Simulation summary

With MS-B86bl, we obtain for a (0 0 1) slab of TiAl in #141 (film thickness 6.6 Å) an electron work function of 4.00 eV.